monoclinic Na2Co3Al2O9 (C2/m) by r²SCAN+U -> ΔHf -1.96 eV per atom
orthorhombic CaPd3Ga2 (Imma), spin-paired calculation by DFT-r2SCAN -> ΔHf -0.82 eV per atom
rhombohedral Ba3Fe4MoO12 (R3) by r²SCAN+U -> ΔHf -2.27 eV per atom
ScMnGa (P4122) by DFT-r2SCAN -> ΔHf -0.46 eV per atom
tetragonal LaCr2Ge2 (I4/mmm) by DFT-PBE -> ΔHf -0.37 eV per atom
cubic ordered K0.25Na0.75Cl (Pm-3m) by r²SCAN0 -> ΔHf -2.11 eV per atom
trigonal Pb4MnTe5 (P-3m1) by DFT-r2SCAN -> ΔHf -0.48 eV per atom
tetragonal Fe4NiAl8 (I4mm) by DFT-r2SCAN -> ΔHf -0.28 eV per atom
LiNpO4 (C2/m), no spin by DFT-r2SCAN -> ΔHf -2.57 eV per atom
trigonal Cs2NaCrI6 (P-3m1) by r²SCAN+rVV10 -> ΔHf -1.27 eV per atom
hexagonal YRhSn (P-62m) by r²SCAN+rVV10 -> ΔHf -0.97 eV per atom
cubic Rb2KRhF6 (Fm-3m) by DFT-PBE -> ΔHf -2.37 eV per atom
cubic ZrH (Pm-3) by DFT-PBEsol -> ΔHf -0.47 eV per atom
rhombohedral Ni4Sn7As6 (R-3) by DFT-r2SCAN -> ΔHf -0.10 eV per atom
monoclinic Ni3Bi2S2 (C2/c) by DFT-r2SCAN -> ΔHf -0.27 eV per atom
monoclinic GaMoO3 (C2/m) by r²SCAN+U+rVV10 -> ΔHf -2.06 eV per atom
cubic SrAu (Pm-3m) by DFT-PBE -> ΔHf -0.73 eV per atom
Sc3Be4Ge4 (P-3m1) by DFT-r2SCAN -> ΔHf -0.49 eV per atom
InTaF6 (R-3) by r²SCAN+U -> ΔHf -3.15 eV per atom
Cs2MnCl6 (Fm-3m) by r²SCAN+U -> ΔHf -1.68 eV per atom
FeZrF6 (Immm) by r²SCAN+U -> ΔHf -3.47 eV per atom
Sr2Pd4H (F-43m) by DFT-r2SCAN -> ΔHf -0.61 eV per atom
EuNi2Pt3H3 (P6mm) by DFT-r2SCAN -> ΔHf -0.36 eV per atom
Ra2AcNbO6 (C2/m) by r²SCANh -> ΔHf -3.20 eV per atom